Ti<sub>2</sub>Ge in Pnma, orthorhombic | r²SCAN | elastic stiffness C44 90.4 GPa | elastic stiffness C55 57.6 GPa | elastic stiffness C66 93.4 GPa
Zr<sub>2</sub>OsPdSb<sub>2</sub> in I-42d, tetragonal | r²SCAN | in-plane (ab) electron effective mass 0.78 m_e | electron effective mass along c 1.2 m_e
Ni5SiAs in P4/mmm | r²SCAN | elastic shear modulus 73.0 GPa | modulus of elasticity 195 GPa | negative ratio of transverse to axial strain 0.34 | calculated density 8.13 g/cm3 | incompressibility K 201 GPa | universal elastic anisotropy index 1.1
SbP<sub>2</sub>O<sub>6</sub>F<sub>2</sub> in P-3, trigonal | HSE06 | computed smallest direct band-gap energy E<sub>g</sub>,dir 1.47 eV | computed fundamental gap including spin–orbit effects 1.37 eV
CaMg8Ir4 in I4/mmm | r²SCAN | bulk modulus B 93 GPa
Ca<sub>2</sub>NiCuP<sub>2</sub> in P-6m2, hexagonal | r²SCAN | computed band-gap energy 0.00 eV
Sr<sub>2</sub>PdAuN in P4/mmm, tetragonal | r²SCAN | shortest Pd–N distance 1.98 Å | shortest Sr–N distance 2.64 Å | shortest Sr–Au distance 3.30 Å
Co<sub>3</sub>PdSb<sub>8</sub> in P2/m, monoclinic | r²SCAN | Co 3d partial density of states at the Fermi level per eV per Co atom 0.34 | Pd 4d partial density of states at the Fermi level per eV per Pd atom 0.058 | Sb 5s partial density of states at the Fermi level per eV per Sb atom 0.015 | Sb 5p partial density of states at the Fermi level per eV per Sb atom 0.22